{"compound": "Fe3CoGa", "space_group": "Cm, no. 8", "method": "r2SCAN", "average partial charge on iron by Bader partitioning [e]": 0.09, "average partial charge on cobalt by Bader partitioning [e]": -0.25, "average partial charge on gallium by Bader partitioning [e]": -0.02}
{"compound": "ScNi3CuB", "space_group": "P6/mmm, no. 191", "method": "r2SCAN", "average partial charge on scandium by Bader partitioning [e]": 1.67, "average partial charge on nickel by Bader partitioning [e]": -0.35, "average partial charge on copper by Bader partitioning [e]": -0.34, "average partial charge on boron by Bader partitioning [e]": -0.28}